First-principles data

LDA gives a freestanding sheet of Ti2N2ClBr (Pmm2, orthorhombic) (1-layer slab) a cleavage energy of 0.2 J/m2.
PBEsol gives Ga2In6SbAs7 (Amm2, orthorhombic) a density of 5.555 g/cm³, a mean distance to the nearest neighbour of 2.560 Å, a lattice constant a of 8.529 Å, a lattice constant b of 8.545 Å, a lattice constant c of 12.10 Å and a mean distance from As to its 4 nearest neighbours of 2.605 Å.
PBEsol predicts that ordered Hf0.5Zr0.5O2 (Cmmm, orthorhombic) has a theoretical widest gap near the Fermi level of 3.498 eV and a theoretical gap between filled and empty levels of 3.498 eV.
r2SCAN+SOC predicts that TaW (P2/m, monoclinic) has a density of states within about 0.2 eV of the Fermi level of 0.751 states/eV per atom.
vdW-DF-C09 gives SnPb3Ge4Si4 (P1, triclinic) a density of states within about 0.4 eV of the Fermi level of 0.270 states/eV per atom and an energy of mixing from SnGeSi and PbGeSi in the Ima2 structure of 10.52 meV/atom.
r2SCAN gives In4AlAs2Sb3(11-20) (R3m, rhombohedral) (film thickness 6.8 Å) an ionization energy of 5.0 eV.
PBE+D3 gives CdHgSeTe(11-20) (R3m, rhombohedral) (film thickness 8.9 Å) (remark: doubtful: it includes the strain energy of another functional's geometry) a surface energy of 0.3 J/m2.
PBE+D3(BJ) predicts that a neutral sulfur self-interstitial in 1T-TiS2 (biaxially strained by +1.5% in the (0001) plane, cell of 27 atoms) has a largest shift of a host atom of 1.014 Å.
HSE06@PBE predicts that HfSnO4(001) (P2/c, monoclinic) (film thickness 5.3 Å) has a theoretical smallest direct gap of 3.720 eV.
LDA predicts that a neutral silver-on-antimony antisite in L11 AgSbTe2 (28 atoms per supercell, pure elements as reference) (remark: doubtful: it includes the strain energy of another functional's geometry) has a defect formation energy of 0.6 eV.
HSE06+D3(BJ) predicts that α-KBH4(110) (F-43m, cubic) (film thickness 11.9 Å) has a theoretical smallest direct gap of 6.384 eV.
HSE06@PBE predicts that SnSi4C5 (Imm2) has a theoretical widest gap near the Fermi level of 1.726 eV and a theoretical gap between filled and empty levels of 1.726 eV.
PBEsol gives PtAuIn4(11-20) (R-3m, rhombohedral) (film thickness 7.0 Å) (remark: doubtful) a density of states within about 0.2 eV of the Fermi level of 0.433 states/eV per atom.
AM05 predicts that neutral copper at an interstitial site in NaLiTaNbO6 (C2, monoclinic) (30 atoms per supercell, pure elements as reference) (remark: doubtful: it includes the strain energy of another functional's geometry) has a defect formation energy of 2.8 eV.
PBEsol predicts that the (100) surface of CoNi2 (C2/m) (18.0 Å film) has a density of states within about 0.2 eV of the Fermi level of 1.313 states/eV per atom, a spin polarisation near the Fermi level of -76.12 % and a largest spin moment on one atom of 1.788 μB.
PBE predicts that Sn2CGe(10-10) (P6_3mc, hexagonal) (film thickness 10.1 Å) has a work function of 4.6 eV.
PBEsol predicts that CoAl(001) (C2/m, monoclinic) (film thickness 7.8 Å) has a net moment of 0.2 μB/atom.
PET-OMAD-S (machine-learned potential) predicts that the (001) surface of NbV2Si6 (C222) (12.9 Å film) has a surface energy of 2.2 J/m2.
PBE+D3(BJ) predicts that neutral hydrogen at an interstitial site in NbSe2 (P6_3/mmc, hexagonal) (periodic cell with 24 atoms) (remark: doubtful) has a density of states within about 0.4 eV of the Fermi level of 0.573 states/eV per atom.
r2SCAN gives the (001) surface of trogtalite (CoSe2) (film thickness 8.8 Å) a density of states within about 0.2 eV of the Fermi level of 0.271 states/eV per atom, a spin polarisation near the Fermi level of 99.96 % and a largest spin moment on one atom of 1.123 μB.
PBEsol predicts that wurtzite ZnS(10-10) (P6_3mc, hexagonal) (film thickness 9.8 Å) has a surface energy of 0.5 J/m2.
r2SCAN+D3(BJ) predicts that alpha-TiCl3 (R-3) has a net moment of 0.2 μB/atom.
RPBE predicts that VPtNi(010) (Imm2, orthorhombic) (film thickness 9.1 Å) (remark: doubtful: it includes the strain energy of another functional's geometry) has a surface energy of 2.7 J/m2.
PW91 gives Si3GeSn2 (Imm2, orthorhombic) a theoretical smallest direct gap of 0.277 eV.